{"formula": "InGaZnO4 in the amorphous state", "case": "O atom (bonded to 2 In, 1 Ga and 1 Zn; 3.46 Å from the defect) at interstitial H (charge +1; as a hydroxyl; nearest metals Ga at 2.5 Å, Zn at 2.6 Å, Zn at 2.7 Å, In at 2.7 Å and Zn at 3.1 Å)", "xc": "r2SCAN meta-GGA", "remark": "not checked against measurements; a learned potential made the glass; without the cell's charged background, about 0.2 eV higher per unit of positive charge; with the core hole its sign may differ", "O 1s binding energy shift without final-state effects, relative to the O average in the defect-free film [eV]": 0.38, "initial-state oxygen 1s core-electron binding energy minus that of the same atom without the defect [eV]": 0.12}